1. O3-NaTiO2 (R-3m): GGA-PBEsol volume per atom 10 Å³ per atom